Calculated properties

| crystal | symmetry | system | functional | remark | result |
|---|---|---|---|---|---|
| TiNiCuAl | F-43m | under biaxial strain of -0.5% in the (001) plane | HSE06 hybrid DFT | without LO-TO splitting | highest zone-center phonon 314 cm-1 |
| KSmSe2 | R-3m | - | PBEsol+SOC | - | density of states within about 0.2 eV of the Fermi level 2.062 states/eV per atom; largest spin moment on one atom 5.154 μB; largest orbital moment on one atom, in size 1.985 μB |
| Cs2Li2SnO4 | C2/m | - | SevenNet-l3i5+D3(BJ) (machine-learned potential) | - | shear modulus (Hill average) 33.15 GPa; Young's modulus (Hill average) 85.04 GPa; Poisson's ratio (Hill average) 0.282; longitudinal speed of sound in a polycrystal 4.417 km/s; transverse speed of sound in a polycrystal 2.432 km/s; elastic Debye temperature 325.6 K |
| ZnAlAsO | Pca21 | - | r2SCAN+rVV10 | - | volume 16.3 Å³/atom |
| gadolinium niobate (GdNbO4) | I41/amd | - | SOGGA | - | formation energy -3.08 eV/atom |
| Sr2TeI2 | P-3m1 | - | r2SCAN+D3(BJ) | - | lowest optical phonon at the zone centre (negative if imaginary) 45.08 cm⁻¹ |
| K3AgC4N4 | R3c | - | r2SCAN+D3(BJ)-ATM | - | lowest optical phonon at the zone centre (negative if imaginary) 43.30 cm⁻¹; mean electronic relative permittivity 2.432; long-wavelength refractive index (mean over directions) 1.560; birefringence (extraordinary less ordinary index) -0.012 |
| TiGeO4 | I-4m2 | -1.2% biaxial strain in the (110) plane | r2SCAN meta-GGA | - | volume 10.8 Å³/atom |
| CsTlO2 | R3m | - | SOGGA | - | volume 17.9 Å³/atom |
| SrAg2S2 | P-3m1 | - | RPA@r2SCAN | - | formation energy -1.10 eV/atom |
| SrCu2 | Fd-3m | - | r2SCAN meta-GGA | - | volume 19.3 Å³/atom |
| CdBe3S4 | R3m | under 0.5 GPa pressure | r2SCAN meta-GGA | without LO-TO splitting | highest zone-center phonon 650 cm-1 |
| Ga3Al2N4P | R3m | under biaxial strain of -0.5% in the (10-10) plane | optB88-vdW | - | density of states within about 0.2 eV of the Fermi level 0.065 states/eV per atom |
| L12 Ni3Pd | Pm-3m | - | r2SCAN meta-GGA | - | volume 11.7 Å³/atom |
| Ta3W4Mo | Pmm2 | - | DFT (PBEsol) | - | resistivity at 300 K 41.8 μΩ cm |
| Ca2CdTeO6 | R3 | - | r2SCAN+D4 | - | static dielectric constant 12.2 |
| TiNb2Mo3 | Amm2 | - | PET-MAD-S 1.6 (machine-learned potential) | - | volume 16.6 Å³/atom |
| Be2LiGaSe4 | I-42m | - | HSE06 hybrid DFT | - | lowest optical phonon at the zone centre (negative if imaginary) 108.4 cm⁻¹ |
| Co2RuSi2 | Fmmm | - | MACE-MPA-0 (machine-learned potential) | - | volume 12.3 Å³/atom |
| L10 FePt | P4/mmm | at 3 GPa | PBEsol+DMFT | - | largest lasting moment of a d shell in the paramagnet 2.632 μB; largest instantaneous moment of a d shell 2.847 μB |
| Al5As4Sb | I-4 | +0.8% strain applied along the [001] axis | WC | - | theoretical band gap 1.22 eV |
| AlIn2AuO6 | P-1 | - | MACE-MPA-0 (machine-learned potential) | - | bulk modulus 150 GPa |
| MnGa4 | Im-3m | under biaxial strain of +1% in the (111) plane | HSE06 hybrid DFT | - | magnetic moment 0.00 μB/atom |
| V2Zn5Fe | C222 | lattice fixed to that of V2AlZn5 | PET-OMat-S (machine-learned potential) | - | lowest optical phonon at the zone centre (negative if imaginary) 61.54 cm⁻¹ |